Computed values

Task: estimate the r2SCAN ΔSCF on r2SCAN+rVV10 geometries result for an O atom (in a molecule with no bond to the surface; bonded to S; one of 2 alike) of intact adsorbed MeSO3H on α-cristobalite SiO2(101) with OSiMe3 and OH coverages of 2.4 and 2.4 nm⁻² (surface coverage 0.61 nm⁻²) (remark: its lab check passed, but had no case like this; one of several forms of this termination).
Answer: O 1s core-level binding energy (CLBE, from the surface's pre-adsorption vacuum level, aligned to one measured peak) 537.24 eV, binding energy offset of the oxygen 1s photoemission peak from the substrate's own peak -0.03 eV, O 1s CLS in the initial-state approximation, relative to the substrate peak -0.12 eV and final-state term of ΔEB(O 1s) relative to the substrate peak 0.09 eV

Task: estimate the r2SCAN ΔSCF on r2SCAN+rVV10 geometries result for an O atom (bonded to C and Sn, and to 2 Cu of the surface) of intact adsorbed Sn(OMe)4 on adsorbate-free Cu(111) (surface coverage 1.14 nm⁻²) (remark: its lab check passed, but had no case like this; partly dissociated, with a bond stretched by over 18%).
Answer: O 1s BE (vs. EF, one-point calibration to experiment) 530.59 eV

Q: What does PBEsol ΔSCF on r2SCAN+rVV10 geometries give for a surface O atom (bonded to H and Zn, and to In of the adsorbate; 0.5 Å above the adsorbate-free surface's top heavy atom) beside the adsorbed product of the step O-H* + In(acac)3 → O-In(acac)2* + Hacac on hydroxylated wurtzite ZnO(0001) surface with 5.6 OH per nm² in bridge sites (surface coverage 0.92 nm⁻²) (remark: its lab check passed, but had no case like this; the slab has an unscreened polarization field; the slab's own field lowers the top's lines by roughly 0.2 eV against the substrate's; the product may have lower forms)?
A: The O 1s core-level binding energy (CLBE, from the surface's pre-adsorption vacuum level, aligned to one measured peak) is 534.69 eV and the binding energy offset of the oxygen 1s photoemission peak from the substrate's own peak is 1.17 eV.

Q: What does HSE06 ΔSCF on r2SCAN+rVV10 geometries give for a surface O atom (bonded to Zr, and to Ta of the adsorbate; 0.3 Å above the adsorbate-free surface's top heavy atom) beside the adsorbed product of the step O-H* + TaCl5 → O-TaCl4* + HCl on monoclinic ZrO2(-111) hydroxylated to 4.5 bridged OH groups/nm² (surface coverage 0.75 nm⁻²) (remark: its lab check passed, but had no case like this; the product may have lower forms)?
A: The O 1s core-level binding energy (CLBE, from the surface's pre-adsorption vacuum level, aligned to one measured peak) is 535.20 eV and the binding energy offset of the oxygen 1s photoemission peak from the substrate's own peak is 0.57 eV.

Task: estimate the r2SCAN ΔSCF on r2SCAN+rVV10 geometries result for an O atom (bonded to O, and to N of the surface) of intact adsorbed O3 on clean (10-10) surface of GaN (surface coverage 1.01 nm⁻²) (remark: its lab check passed, but had no case like this; at best metastable, as a reacted form is lower; less sure, as electrons probably drifted into a level that the hole pulls down).
Answer: O 1s core-level binding energy (CLBE, from the surface's pre-adsorption vacuum level, aligned to one measured peak) 537.94 eV

Q: What does PBEsol ΔSCF on r2SCAN+rVV10 geometries give for a surface O atom (bonded to 3 Al; 2.3 Å below the adsorbate-free surface's top heavy atom) beside the adsorbed product of the step O-H* + ZrCp(NMe2)3 → O-Zr(C5H5)(NMe2)2* + HNMe2 on hydroxylated α-Al2O3(0001), with 5.1 terminal OH and 5.1 bridging OH per nm² (coverage 0.73 per nm²) (remark: its lab check passed, but had no case like this; the product may have lower forms)?
A: The O 1s core-level binding energy (CLBE, from the surface's pre-adsorption vacuum level, aligned to one measured peak) is 536.15 eV and the binding energy offset of the oxygen 1s photoemission peak from the substrate's own peak is -0.36 eV.

Q: What does HSE06 ΔSCF on r2SCAN+rVV10 geometries give for a surface O atom (bonded to 2 Hf; 0.8 Å below the adsorbate-free surface's top heavy atom) beside reacted hexafluorobutadiene (turned into C4HF6 (with H from the slab, on Hf and O)) on monoclinic HfO2(001) hydroxylated to 7.6 bridged OH groups/nm² (surface coverage 0.95 nm⁻²) (remark: its lab check passed, but had no case like this; other products may be lower)?
A: The O 1s core-level binding energy (CLBE, from the surface's pre-adsorption vacuum level, aligned to one measured peak) is 534.13 eV and the binding energy offset of the oxygen 1s photoemission peak from the substrate's own peak is -1.18 eV.

Q: What does r2SCAN ΔSCF on r2SCAN+rVV10 geometries give for an O atom (in C2H5O; bonded to C, and to Si of the surface) of reacted Si(OEt)4 (split into C6H15FO3Si (with F from the slab, with no bond to the surface) and C2H5O (on Si)) on Si(100)-(2×1), with one F on each dimer atom (coverage 0.85 per nm²) (remark: its lab check passed, but had no case like this; other products may be lower)?
A: The O 1s core-level binding energy (CLBE, from the surface's pre-adsorption vacuum level, aligned to one measured peak) is 537.30 eV.

Task: estimate the r2SCAN ΔSCF on r2SCAN+rVV10 geometries result for a surface O atom (bonded to Ga, and to Si of the adsorbate; 1.2 Å above the adsorbate-free surface's top heavy atom) beside reacted Si2Cl6 (split into Cl4Si2 (on O) and 2 × Cl (on Ga)) on clean (010) surface of β-Ga2O3 (surface coverage 0.73 nm⁻²) (remark: its lab check passed, but had no case like this; the surface is metastable, as it has a lower form; other products may be lower).
Answer: O 1s core-level binding energy (CLBE, from the surface's pre-adsorption vacuum level, aligned to one measured peak) 536.51 eV, binding energy offset of the oxygen 1s photoemission peak from the substrate's own peak 0.17 eV, O 1s CLS in the initial-state approximation, relative to the substrate peak -0.30 eV and final-state term of ΔEB(O 1s) relative to the substrate peak 0.47 eV

Q: What does r2SCAN ΔSCF on r2SCAN+rVV10 geometries give for an O atom (in O2; bonded to O; accepting an H bond from N) of reacted O3 (split into O2 (on Si) and H2NO (with NH2 from the slab, with no bond to the surface)) on amorphous Si2N2O terminated with 1.7 NH2, 3.4 OH and 3.4 NH per nm² (surface coverage 0.85 nm⁻²) (remark: its lab check passed, but had no case like this; one small patch, and a learned potential made the glass; the surface is metastable, as it has a lower form; other products may be lower; less sure, as electrons probably drifted into a level that the hole pulls down)?
A: The O 1s core-level binding energy (CLBE, from the surface's pre-adsorption vacuum level, aligned to one measured peak) is 537.02 eV, the binding energy offset of the oxygen 1s photoemission peak from the substrate's own peak is 0.67 eV and the final-state term of ΔEB(O 1s) relative to the substrate peak is -0.66 eV.